DFT results

Formula & Space group & Theory & Result \\
\hline
Zr2N(21-31) surface & P-31m & r2SCAN & work function 3.49 eV \\
Ba2InTaO6 & Fm-3m & Boltzmann equation in r2SCAN & share of the lattice thermal conductivity that is tunnelling between modes at 300 K by the Boltzmann equation in r2SCAN 5.70 %; ratio of the best direction's lattice thermal conductivity to the worst's at 300 K by the Boltzmann equation in r2SCAN 1.00; lattice thermal conductivity in its worst direction at 300 K by the Boltzmann equation in r2SCAN 6.64 W/(m K); mean width of the phonons, as a share of their frequency, at 300 K by the Boltzmann equation in r2SCAN 2.08 %; mean lattice thermal conductivity in r2SCAN at 300 K 6.64 W/(m K) \\